Calculated properties

FeBr + Br⁺ + 2e⁻ channel in the electron ionization of gas-phase FeBr2 by B2GP-PLYP-D3(BJ)//ωB97X-D3(BJ) (remark: not checked against measurements; a ground state's spin is unsure) → thermodynamic threshold (T = 0 K) 15.70 eV
dissociative ionization of gaseous Mn(OH)(CO)3 by electron impact to give Mn(OH)(CO)2 + CO⁺ + 2 e⁻ by PBE0-D3(BJ)//ωB97X-D3(BJ) (remark: not checked against measurements; a ground state's spin is unsure) → thermodynamic threshold (T = 0 K) 15.11 eV
the gas-phase dissociative electron attachment e⁻ + Bi(OtBu) → Bi + OtBu⁻ by PBE0-D3(BJ)//ωB97X-D3(BJ) (remark: not checked against measurements) → thermodynamic threshold (T = 0 K) 0.58 eV
gas-phase ion-pair dissociation e⁻ + CF3CHFCHF2 → CHF2CFCF3⁺ + H⁻ + e⁻, parent molecule: 1,1,1,2,3,3-hexafluoropropane by CCSD(T)//ωB97X-D3(BJ) (remark: not checked against measurements) → thermodynamic threshold (T = 0 K) 13.38 eV
the gas-phase dissociative electron attachment e⁻ + SiMe(OMe)2 → SiMe(OMe) + OCH3⁻ by ωB97M-V//ωB97X-D3(BJ) (remark: not checked against measurements) → thermodynamic threshold (T = 0 K) 1.67 eV
reaction Ru(OAc)3(g) + e⁻ → Ru(OAc)2⁺(g) + OAc(g) + 2e⁻ by B2GP-PLYP-D3(BJ)//ωB97X-D3(BJ) (remark: not checked against measurements) → thermodynamic threshold (T = 0 K) 11.13 eV
gas-phase dissociative electron attachment e⁻ + MoO(Me-amd) → Mo(Me-amd) + O⁻, Me-amd: N,N'-dimethylacetamidinato by PBE0-D3(BJ)//ωB97X-D3(BJ) (remark: not checked against measurements) → thermodynamic threshold (T = 0 K) 5.61 eV
gas-phase ion-pair dissociation e⁻ + HCNH → HNC⁺ + H⁻ + e⁻, parent molecule: iminomethyl radical by r²SCAN-D4//ωB97X-D3(BJ) (remark: not checked against measurements) → thermodynamic threshold (T = 0 K) 12.82 eV
gas-phase dissociative electron capture by Cu(allyl) producing allyl⁻ and a free Cu atom by B2GP-PLYP-D3(BJ)//ωB97X-D3(BJ) (remark: not checked against measurements) → thermodynamic threshold (T = 0 K) 1.38 eV
SiHClI + I⁺ + 2e⁻ channel in the electron ionization of gas-phase SiHClI2 by r²SCAN-D4//ωB97X-D3(BJ) (remark: not checked against measurements) → thermodynamic threshold (T = 0 K) 13.32 eV
gas-phase dissociative ionization e⁻ + GeH2(thf) → GeH(thf) + H⁺ + 2 e⁻, thf: tetrahydrofuran by PBE0-D3(BJ)//ωB97X-D3(BJ) (remark: not checked against measurements) → thermodynamic threshold (T = 0 K) 16.53 eV
SiI2 + I⁺ + 2e⁻ channel in the electron ionization of gas-phase SiI3 by B2GP-PLYP-D3(BJ)//ωB97X-D3(BJ) (remark: not checked against measurements) → thermodynamic threshold (T = 0 K) 11.89 eV
gas-phase dissociative ionization e⁻ + HfH(NMe2) → HfH + NMe2⁺ + 2 e⁻ by CCSD(T)//ωB97X-D3(BJ) (remark: not checked against measurements; the spin-orbit correction may lower a closed shell slightly too much; a ground state's spin is unsure; the ion is taken intact, though it has a lower isomer) → thermodynamic threshold (T = 0 K) 13.11 eV
gas-phase electron–AsCl2 collision process yielding the AsCl⁺ fragment ion, a neutral Cl atom and 2 free electrons by B2GP-PLYP-D3(BJ)//ωB97X-D3(BJ) (remark: not checked against measurements) → thermodynamic threshold (T = 0 K) 12.01 eV
gas-phase dissociative electron attachment e⁻ + IrCp(CNMe) → Ir(CNMe)⁻ + Cp, CNMe: methyl isocyanide by ωB97M-V//ωB97X-D3(BJ) (remark: not checked against measurements; a ground state's spin is unsure) → thermodynamic threshold (T = 0 K) 2.63 eV
gas-phase ion-pair formation e⁻ + Al(C5Me5)Me2 → Al(C5Me5)Me⁺ + CH3⁻ + e⁻ by ωB97M-V//ωB97X-D3(BJ) (remark: not checked against measurements) → thermodynamic threshold (T = 0 K) 7.83 eV
gas-phase electron–NiCl(NH2) collision process yielding the Ni(NH2)⁺ fragment ion, a neutral Cl atom and 2 free electrons by PBE0-D3(BJ)//ωB97X-D3(BJ) (remark: not checked against measurements) → thermodynamic threshold (T = 0 K) 11.78 eV
the gas-phase ion-pair formation e⁻ + MgH(OH) → Mg(OH)⁺ + H⁻ + e⁻ by r²SCAN-D4//ωB97X-D3(BJ) (remark: not checked against measurements) → thermodynamic threshold (T = 0 K) 9.63 eV
gas-phase dissociative ionization e⁻ + Hf(NMe2)2(OH)2 → Hf(NMe2)2(OH)⁺ + OH + 2 e⁻ by B2GP-PLYP-D3(BJ)//ωB97X-D3(BJ) (remark: not checked against measurements) → thermodynamic threshold (T = 0 K) 11.26 eV
CoOBr⁺ (rearranged) + Br + 2e⁻ channel in the electron ionization of gas-phase CoOBr2 by r²SCAN-D4//ωB97X-D3(BJ) (remark: not checked against measurements) → thermodynamic threshold (T = 0 K) 12.59 eV
dissociative electron attachment to gas-phase GaCl2(NSi2H6) yielding GaCl(NSi2H6)⁻ + Cl by CCSD(T)//ωB97X-D3(BJ) (remark: not checked against measurements) → thermodynamic threshold (T = 0 K) 1.36 eV
dissociative ionization of gaseous W(CO)5(OH2) by electron impact to give W(CO)5 + H2O⁺ + 2 e⁻ by r²SCAN-D4//ωB97X-D3(BJ) (remark: not checked against measurements) → thermodynamic threshold (T = 0 K) 13.32 eV
gas-phase dissociative electron attachment e⁻ + SnMe3(OMe) → SnMe2(OMe) + CH3⁻ by B2GP-PLYP-D3(BJ)//ωB97X-D3(BJ) (remark: not checked against measurements) → thermodynamic threshold (T = 0 K) 2.92 eV
the gas-phase dissociative electron attachment e⁻ + SiF2 → SiF⁻ + F by PBE0-D3(BJ)//ωB97X-D3(BJ) (remark: not checked against measurements) → thermodynamic threshold (T = 0 K) 5.44 eV
the gas-phase ion-pair formation e⁻ + MoOCl2 → MoCl2⁺ + O⁻ + e⁻ by PBE0-D3(BJ)//ωB97X-D3(BJ) (remark: not checked against measurements) → thermodynamic threshold (T = 0 K) 13.71 eV
WHCl4 + Cl⁺ + 2e⁻ channel in the electron ionization of gas-phase WHCl5 by ωB97M-V//ωB97X-D3(BJ) (remark: not checked against measurements) → thermodynamic threshold (T = 0 K) 15.04 eV
TiI + O⁺ + 2e⁻ channel in the electron ionization of gas-phase TiOI by B2GP-PLYP-D3(BJ)//ωB97X-D3(BJ) (remark: not checked against measurements) → thermodynamic threshold (T = 0 K) 20.91 eV
gas-phase dissociative ionization e⁻ + SiF4(PMe3) → SiF3(PMe3)⁺ + F + 2 e⁻ by B2GP-PLYP-D3(BJ)//ωB97X-D3(BJ) (remark: not checked against measurements) → thermodynamic threshold (T = 0 K) 11.28 eV
dissociative electron attachment to gas-phase CCl2BrI yielding CClBrI⁻ + Cl by r²SCAN-D4//ωB97X-D3(BJ) (remark: not checked against measurements) → thermodynamic threshold (T = 0 K) 0.46 eV
the gas-phase dissociative ionization e⁻ + 2-C4F6 → CF3CC + CF3⁺ + 2 e⁻, parent molecule: hexafluoro-2-butyne by B2GP-PLYP-D3(BJ)//ωB97X-D3(BJ) (remark: this method's mean absolute error is over its lab check's limit) → thermodynamic threshold (T = 0 K) 14.45 eV
the gas-phase dissociative ionization e⁻ + TaCl3(OMe) → TaCl3⁺ + OCH3 + 2 e⁻ by PBE0-D3(BJ)//ωB97X-D3(BJ) (remark: not checked against measurements) → thermodynamic threshold (T = 0 K) 11.94 eV
gas-phase dissociative ionization e⁻ + ZnMe(StBu) → Zn(StBu)⁺ + CH3 + 2 e⁻ by B2GP-PLYP-D3(BJ)//ωB97X-D3(BJ) (remark: not checked against measurements) → thermodynamic threshold (T = 0 K) 10.54 eV